{"formula": "orthorhombic ZrNiSi", "sg": "#62", "xc": "r2SCAN", "ΔEf [eV/atom]": -0.9}
{"formula": "tetragonal Ca3LaNi2Co2N4", "sg": "#81", "xc": "r2SCAN", "ΔEf [eV/atom]": -0.8}
{"formula": "monoclinic LiY2VN4", "sg": "#4", "case": "without spin polarization", "xc": "r2SCAN", "ΔEf [eV/atom]": -1.4}
{"formula": "CuGaGeP3", "sg": "P2", "xc": "r2SCAN+rVV10", "ΔEf [eV/atom]": -0.2}
{"formula": "monoclinic BaGdO", "sg": "#14", "xc": "r2SCAN", "ΔEf [eV/atom]": -2.0}
{"formula": "monoclinic MgHg3O4", "sg": "#5", "xc": "r2SCAN+rVV10", "ΔEf [eV/atom]": -1.1}
{"formula": "ZnAlN", "sg": "Cc", "xc": "r2SCAN", "ΔEf [eV/atom]": -1.0}
{"formula": "tetragonal Mn2Co4SiAs", "sg": "#123", "xc": "r2SCAN", "ΔEf [eV/atom]": -0.3}